First-principles data

formula & symmetry & theory & result \\
\hline
rubidium copper chloride (Rb$_{2}$CuCl$_{4}$) & No. 139 & r2SCAN+rVV10 & D$_{calc}$ 3.32 g/cm³; signed distance to the hull of all other phases (positive above) 12 meV/atom; energy of cohesion 3.26 eV/atom; density of states at the Fermi energy 0.13 per eV per atom \\
filled skutterudite Ru$_{4}$YP$_{12}$ & - & r2SCAN+rVV10 & net spin moment 0.00 μ_B/atom \\